DFT results

Calculations on BaHg2 (Imma) with r2SCAN+SOC yield a density of states within about 0.4 eV of the Fermi level of 0.672 states/eV per atom.
With DFT (PBEsol), we obtain for ordered Hf0.75Ti0.25P (P-6m2) (P-6m2 ordered phase, 50% dissimilar pairs) a density of states within about 0.4 eV of the Fermi level of 0.301 states/eV per atom and an energy relative to the P3m1 order of -0.130 meV/atom.
With r2SCAN meta-GGA, we obtain for Nb2FeNi9 (P4/mmm) (in the Zr2FeNi9 lattice) a density of states within about 0.4 eV of the Fermi level of 1.090 states/eV per atom, a spin polarisation near the Fermi level of -15.45 % and a largest spin moment on one atom of 3.363 μB.
Calculations on lanthanum hexaboride (Pm-3m) with HISS yield a density of states within about 0.4 eV of the Fermi level of 0.106 states/eV per atom.
Calculations on Zr6FeCd5 (Immm) (at 6 GPa) with r2SCAN+SOC yield a density of states within about 0.4 eV of the Fermi level of 0.643 states/eV per atom.
Calculations on FeIr3 (Pm-3m) (+0.75% (111) biaxial strain) with r2SCAN meta-GGA yield a density of states within about 0.4 eV of the Fermi level of 0.914 states/eV per atom and a largest spin moment on one atom of 3.126 μB.
Calculations on RbCuInF6 (P-31m) with r2SCAN meta-GGA yield a density of states within about 0.4 eV of the Fermi level of 0.248 states/eV per atom, a spin polarisation near the Fermi level of -83.60 %, a largest spin moment on one atom of 0.834 μB and an energy relative to the P312 order of 99.86 meV/atom.
Calculations on Eu6FeCoC8 (P-1) with DFT (PBEsol) (remark: doubtful) yield a density of states within about 0.4 eV of the Fermi level of 2.141 states/eV per atom, a spin polarisation near the Fermi level of 85.38 % and a largest spin moment on one atom of 6.639 μB.
With SCAN+rVV10, we obtain for TaSn2Pt2Se10 (P-3m1) (+0.8% uniaxial deformation along [1-100]) a density of states within about 0.4 eV of the Fermi level of 0.198 states/eV per atom.
With r2SCAN meta-GGA, we obtain for MgCdCu3Ga (P63mc) a density of states within about 0.4 eV of the Fermi level of 0.192 states/eV per atom.
With DFT-LDA, we obtain for SrMn2N3 (Cmcm) a density of states within about 0.4 eV of the Fermi level of 0.589 states/eV per atom.
With rMS-RPBEl, we obtain for MoAu4 (C2/m) (+2% biaxial strain in the (010) plane) a density of states within about 0.4 eV of the Fermi level of 0.891 states/eV per atom and a largest spin moment on one atom of 0.141 μB.
With WC, we obtain for TaNb2Co8Al (R3m) (spin-unpolarized) a density of states within about 0.4 eV of the Fermi level of 1.327 states/eV per atom and an energy relative to the ferromagnetic start of 0.00 meV per Co atom.
Calculations on Hg3Mn4S3Te4 (R3m) with r2SCAN meta-GGA yield a density of states within about 0.4 eV of the Fermi level of 0.063 states/eV per atom, a spin polarisation near the Fermi level of 16.92 % and a largest spin moment on one atom of 4.525 μB.
Calculations on MnNi2Al3 (P4/mmm) with DFT-LDA yield a density of states within about 0.4 eV of the Fermi level of 0.472 states/eV per atom and a largest spin moment on one atom of 2.165 μB.
Calculations on Y3Cu4Ge4 (Immm) (+1.5% uniaxial deformation along [001]) with HSE06 hybrid DFT (remark: doubtful: the average over energy may be far from the value at the Fermi level itself, and can even change the other way) yield a density of states within about 0.4 eV of the Fermi level of 0.174 states/eV per atom.